A neutral vacant indium site (Vac_In) (site 3 of 4) in In6N5As in #8 (supercell size: 36 atoms) was studied in r²SCAN (remark: doubtful: a label or description may not fit the structure that was computed), where its average outward relaxation of the first-neighbor shell around the defect equals 0.011 angstrom.
Cs2PdSb2(0 1 0) in #63 (slab thickness = 7.5 Å) was studied in PBEsol, where its ionization energy equals 2.47 eV.
In3Se2S2 in #12 was studied in r²SCAN, where its calculated energy band gap equals 0.00 eV.
Within LDA, YAlCO in #186 (remark: doubtful: it includes the strain energy of another functional's geometry) is found to have a formation energy of -1.85 eV per atom.
A neutral O interstitial in YAlSi in P31m (27-atom cell) was studied in PBEsol, where its average DOS within approximately ±0.4 eV of the Fermi level equals 0.392 states/eV per atom.
Within RS-DDH, mercury incorporated on the thallium sublattice (Hg_Tl) in Tl2AlF5 in #63 (on 1 of 8 sublattice sites) is found to have a calculated energy separation between the highest filled and lowest empty states of 3.411 eV, a net spin magnetization integrated over the cell of 1 Bohr magnetons and a largest on-site spin moment of 0.438 Bohr magnetons.
Within HSE06, a sheet of W2SeTe3 in P21/m (2 layers) is found to have a calculated min. direct gap of 1.475 eV.
A neutral sulfur antisite on the carbon site (S_C) in V2CS2 in #164 (supercell size: 35 atoms) was studied in HSE06+D3(BJ), where its average DOS within approximately ±0.4 eV of the Fermi level equals 0.304 states/eV per atom.
Within HSE06, Sc6Sb5Se(0 1 0) in #12 (slab thickness = 18.3 Å) is found to have an average DOS within approximately ±0.2 eV of the Fermi level of 0.266 states/eV per atom.
MnCr2TeO8 in Cmmm was studied in HISS (remark: not the ground state), where its largest on-site spin moment equals 2.859 Bohr magnetons.
RbAuTe(11-20) in #194 (slab thickness = 9.4 Å) was studied in r²SCAN, where its electron affinity χ equals 2.28 eV.
SnZrBr6(11-20) in #148 (slab thickness = 10.2 Å) was studied in r2SCAN+D3(BJ)-ATM, where its electron affinity χ equals 4.56 eV.
Within TM, a neutral yttrium antisite on the gallium site (Y_Ga) in YCu2Ga2 in #139 (supercell size: 25 atoms) is found to have an average DOS within approximately ±0.4 eV of the Fermi level of 0.500 states/eV per atom.
Within LDA+SOC, a neutral Ga-on-S antisite in HfGaS in P4/nmm (24-atom cell) is found to have an average DOS within approximately ±0.4 eV of the Fermi level of 0.307 states/eV per atom.
SrH2PbO2Br2(0 1 0) in #8 (slab thickness = 8.1 Å) was studied in HSE06, where its electron affinity χ equals 2.07 eV.
Within HSE06, Sb2Te2SeS in #2 (remark: doubtful: this method may have relaxed the cell to another structure than the given one) is found to have a formation energy of -0.14 eV per atom.